Calculated properties

DFT-r2SCAN predicts that C on O's site next to N on O's site in alpha-Al2O3 (space group R-3c) (charge -1, C1 symmetry, local vibrational mode: the only one) (remark: its lab check passed, but had no case like this) has a mode frequency (harmonic) of 992 1/cm, a harmonic frequency with ¹³C substituted for ¹²C at the defect C atom of 963 1/cm and a harmonic frequency ω with nitrogen-15 substituted for the defect's nitrogen-14 atom of 991 1/cm.
DFT-PBEsol gives the band of the antisymmetric N-H stretch of weakly hydrogen-bonded NH2 bonded to Si (one mode per cell) at the reacting site before the step N-H* + SiMe3(NMe2) → N-SiMe3* + HNMe2 on NH₂-terminated α-cristobalite SiO₂(101) (4.9 NH₂/nm²) (1.6 nm² surface cell) (remark: such values missed their lab check in r2SCAN+rVV10; one of several forms of this termination) a harmonic normal-mode frequency of 3513 1/cm.
DFT-PBEsol predicts that the band of the rock of NH2 bonded to Al (mixed with the torsion of NH2 bonded to Al; the 2nd highest in wavenumber of 3 such; 2 modes per cell) on AlN(0001) with Al on-top site coverages θ(NH₂) = 0.75 and θ(NH₃) = 0.25 (1.0 nm² surface cell) (remark: the slab has an unscreened polarization field) has an intensity-weighted band centre (harmonic) of 773 1/cm.
rev-vdW-DF2 gives the band of the scissor of NH2 bonded to Si (2 modes per cell) at the reacting site before the step N-H* + SiMe3Cl → N-SiMe2Cl* + CH4 on β-Si3N4(0001) with 6.0 NH2 and 6.0 NH per nm² (1.5 nm² cell) (remark: such values missed their lab check in r2SCAN+rVV10) an intensity-weighted band centre (harmonic) of 1479 1/cm.
DFT-PBEsol gives the band of the rock of CH3 bonded to O (4 modes per cell) at the reacting site after the step Si-H* + Si(nPr)(OMe)3 → Si-Si(nPr)(OMe)2* + MeOH on Si(100)-(2×1), with one H on each dimer atom (1.2 nm² cell) (remark: the product may have lower forms) an intensity-weighted band centre (harmonic) of 1149 1/cm.
DFT-PBEsol gives the band of the O-C stretch of CH3 bonded to O (mixed with the rock of CH3 bonded to O; the higher in wavenumber of 2 such; one mode per cell) at the reacting site after the step O-H* + Hf(OMe)4 → O-Hf(OMe)3* + MeOH on hydroxylated m-HfO₂(1̄11) surface (OH coverage: 2.3 nm⁻² terminal, 2.3 nm⁻² bridging) (1.3 nm² surface cell) (remark: such values missed their lab check in r2SCAN+rVV10; the product may have lower forms) a harmonic normal-mode frequency of 1202 1/cm.
DFT-r2SCAN gives the hydrogen interstitial next to the oxygen interstitial (Hᵢ–Oᵢ) in zinc-blende GeSi (space group No. 216) (an ordered alloy, charge -1, Cs symmetry, local vibrational mode: the 2nd highest of 8, shared by the defect's O and H) a mode frequency (harmonic) of 939 1/cm, a harmonic vibrational frequency (64-site supercell, single k-point) of 948 1/cm, an ω_harm (¹⁶O→¹⁸O at defect O) of 929 1/cm and a harmonic wavenumber for ²⁸Si → ³⁰Si substitution at a site 1.60 Å from the H atom of the defect of 938 1/cm.
PBEsol at r2SCAN's lattice predicts that silicon on the hafnium site next to the hydrogen interstitial (Si_Hf–Hᵢ) in HfZrO₄ (HZO) (space group No. 7) (polar orthorhombic phase, Hf and Zr in alternate (001) planes, charge -1, C1 symmetry, local vibrational mode: the 3rd highest of 6, a bend or wag of H across its bond to Si) has a mode frequency (harmonic) of 898 1/cm.
ωB97X-D3(BJ) gives gaseous SnS2 (name: tin disulfide) a vibrational wavenumber in the harmonic approximation (mode 1 out of 4, lowest first) of 109 1/cm, a vibrational wavenumber in the harmonic approximation (mode 2 out of 4, lowest first) of 110 1/cm, a vibrational wavenumber in the harmonic approximation (mode 3 out of 4, lowest first) of 469 1/cm and a vibrational wavenumber in the harmonic approximation (mode 4 out of 4, lowest first) of 577 1/cm.
DFT-PBEsol predicts that the band of the bend of CH bonded to two C and Ru (mixed with the bend of NH bonded to C and Ru; the 3rd highest in wavenumber of 7 such; one mode per cell) at the reacting site after the step aniline → NHPh* + H* (aniline dissociates at a bond to H) on Ru(0001) with no preadsorbed species (1.0 nm² surface cell) (remark: such values missed their lab check in r2SCAN+rVV10; the product may have lower forms) has a harmonic normal-mode frequency of 1228 1/cm.
HSE06 at r2SCAN's lattice gives silicon at a substitutional site next to the hydrogen interstitial (Si_C–Hᵢ) in diamond (carbon) (charge -1, C3v symmetry, local vibrational mode: the highest of 2, mainly a stretch of Si-H) a mode frequency (harmonic) of 2800 1/cm.
DFT-r2SCAN predicts that a vacancy of O next to interstitial H in rutile SnO2 (space group P42/mnm) (charge +1, C2v symmetry, local vibrational mode: the 3rd highest of 3) (remark: the H fills the vacancy; may lie within the host's longitudinal optical band) has a mode frequency (harmonic) of 796 1/cm.
RPBE predicts that N on Ge's site next to S on Ge's site in diamond-cubic Ge (space group Fd-3m) (at the measured lattice, charge +1, C3v symmetry, local vibrational mode: the only one, 2-fold degenerate) has a harmonic vibrational frequency (64-site supercell, single k-point) of 568 1/cm.